crystal & case & method & remark & thermodynamic transition level ε(+1/0) referenced to the valence band maximum of monoclinic ZrO2 [eV] \\
\hline
O vacancy in the near-interface region of crystalline monoclinic ZrO2(001) on amorphous SiO2 & site 0.5 Å deep in the monoclinic ZrO2 layer from interface 2, with 1 Si and 2 Zr as bonding partners & HISS & one site in one model; a metastable level in HSE06; the same calculation in HSE06 missed its lab check & 4.11 \\